Simulation summary

According to PBEsol, InGaAl3P5 (space group Imm2, No. 44) has a volume of 21.3 Å³/atom. At the SCAN level, Ta6WGe7 (space group C2/m, No. 12) shows a density of states within about 0.4 eV of the Fermi level of 0.530 states/eV per atom. At the PBEsol level, Ti3GeO8 (space group P3m1, No. 156) (under biaxial strain of -1% in the (11-20) plane) shows a mean electron mass of 1.33 m_e. According to PBE, Zn2HfSnO6 (space group R3, No. 146) (under biaxial strain of +1.6% in the (10-10) plane) has a computed smallest direct gap of 2.410 eV.